First-principles data

[r2SCAN+SOC] SnVSe2 (tin vanadium selenide) (P63/mmc): magnetocrystalline anisotropy constant = 0.10 MJ/m³, MCA energy = 0.058 meV per magnetic atom
[r2SCAN meta-GGA] LaIrAl (Pnma): zz component of the Ir electric-field-gradient tensor in its principal axis system = 19.8 ×10²¹ V/m², Ir quadrupolar asymmetry parameter η_Q = 0.06
[r2SCAN meta-GGA] CuNiO2 (copper nickel oxide) (P63/mmc): quadratic spin-wave dispersion coefficient = 816 meV Å², exchange stiffness A = 7.8 pJ/m
[r2SCAN+rVV10 shifted to the HSE06 gap] CsLaFeS3 (cesium lanthanum iron sulfide) (P21/m): zero-frequency electronic refractive index = 2.11, high-frequency relative permittivity = 4.47, n at 589 nm = 2.34, static electronic birefringence = 0.365, birefringence at 589 nm = 0.856, direct absorption onset at α = 1 μm⁻¹ = 2.37 eV
[r2SCAN+SOC] LaCo2Al2B (lanthanum cobalt aluminum boride) (P4/mmm): magnetocrystalline anisotropy constant = 0.046 MJ/m³, MCA energy = 0.013 meV per magnetic atom
[r2SCAN+rVV10] Ba8Rh2F (barium rhodium fluoride) (C2/m): ρλ figure of merit along the worst transport axis = 123 ×10⁻¹⁶ Ω m²
[r2SCAN+rVV10] Ba3Ca2Sb3 (P63/mcm): formation energy = -1.18 eV per atom
[r2SCAN+rVV10] LaAuSnTe3 (P21/m): zz component of the Au electric-field-gradient tensor in its principal axis system = 4.10 ×10²¹ V/m², Au quadrupolar asymmetry parameter η_Q = 0.87
[r2SCAN+SOC] YFe2AlC (yttrium iron aluminum carbide) (Cmcm): Fe orbital magnetic moment (spin quantization axis along b) = 0.060 μ_B, Al orbital magnetic moment (spin quantization axis along b) = -0.004 μ_B, orbital moment of Fe for a-axis magnetisation = 0.038 μ_B, orbital moment of Al for a-axis magnetisation = -0.002 μ_B
[r2SCAN+SOC] CdTcF6 (cadmium technetium fluoride) (R-3): local orbital moment on Tc for spin quantisation along the c axis = -0.054 μ_B, local orbital moment on F for spin quantisation along the c axis = 0.003 μ_B, orbital moment of Tc for a-axis magnetisation = -0.056 μ_B, orbital moment of F for a-axis magnetisation = 0.003 μ_B
[r2SCAN with HSE06 band edges] Li4UO5 (lithium uranium oxide) (I4/m), O self-interstitial (O(i)): E(+2/+1) - E_VBM = 0.07 eV
[r2SCAN+rVV10] Zn2OsCl8 (zinc osmium chloride) (P-1): m* of holes at 4° from the a-axis = 1.7 m_0, effective mass of holes at 4° to the b-axis = 4.2 m_0
[r2SCAN meta-GGA] CsPbTa6Cl18 (cesium lead tantalum chloride) (P-31c): theoretical direct band gap = 0.27 eV, bandgap calculated with spin–orbit coupling (SOC) = 0.25 eV
[r2SCAN+rVV10] Bi(0001) bonded to SnO(001): equilibrium interface separation d_eq = 2.92 Å
[r2SCAN+SOC] FePd4CuGa2 intermetallic (P4/mmm): local orbital moment on Fe for spin quantisation along the c axis = 0.045 μ_B, orbital moment of Fe for a-axis magnetisation = 0.052 μ_B
[r2SCAN+rVV10 shifted to the HSE06 gap] RbRuHCl6 (P-1): n at 589 nm = 1.84